According to HISS, CsLiGeF6 (P312, No. 149) (biaxially strained by +3% in the (0001) plane, cell otherwise fixed) has a lowest optical phonon at the zone centre (negative if imaginary) of 42.65 cm⁻¹.
According to optB88-vdW, SrLiAs (P6_3/mmc, No. 194) has a lowest optical phonon at the zone centre (negative if imaginary) of 89.24 cm⁻¹.
At the DFT-PBEsol level, La3As2Sb (P-3m1, No. 164) shows a lowest optical phonon at the zone centre (negative if imaginary) of 78.96 cm⁻¹.
At the DFT-r2SCAN level, ScInAl2N4 (R-3m, No. 166) (pressure: 2.5 GPa) shows a lowest optical phonon at the zone centre (negative if imaginary) of 122.6 cm⁻¹ and a lattice thermal conductivity across the c axis at 300 K of 14.77 W/(m K).
According to DFT-r2SCAN, Y2ZnPt3 (R-3m, No. 166) has a lowest optical phonon at the zone centre (negative if imaginary) of 43.71 cm⁻¹.
According to PET-OMAD-S (machine-learned potential), BeHg2ZnS4 (P3m1, No. 156) has a lowest optical phonon at the zone centre (negative if imaginary) of 20.25 cm⁻¹.
According to Stillinger-Weber (force field), Cd3Zn3S2Te4 (Cm, No. 8) has a lowest optical phonon at the zone centre (negative if imaginary) of 50.19 cm⁻¹.
At the r²SCAN+D3(BJ) level, InSb3SeTe5 (R3m, No. 160) shows a lowest optical phonon at the zone centre (negative if imaginary) of 15.94 cm⁻¹.
According to DFT-PBEsol, YCd2SbO6 (R3, No. 146) has a lowest optical phonon at the zone centre (negative if imaginary) of 86.57 cm⁻¹, a mean electronic relative permittivity of 4.667, a long-wavelength refractive index (mean over directions) of 2.160 and a birefringence (extraordinary less ordinary index) of -0.057.
According to r²SCAN+D3(BJ)-ATM, InAl3PAs3 (Pmm2) (-1% uniaxial strain along [010]) has a lowest optical phonon at the zone centre (negative if imaginary) of 60.79 cm⁻¹, a mean electronic relative permittivity of 8.633 and a long-wavelength refractive index (mean over directions) of 2.938.
At the DFT (LDA) level, C40 CrSi2 (P6222) (+4.5% uniaxial strain along [11-20]) shows a lowest optical phonon at the zone centre (negative if imaginary) of 200.9 cm⁻¹.
According to PET-OMat-S+D3(BJ) (machine-learned potential), CGe2Si5 (I-42m, No. 121) has a lowest optical phonon at the zone centre (negative if imaginary) of 142.2 cm⁻¹.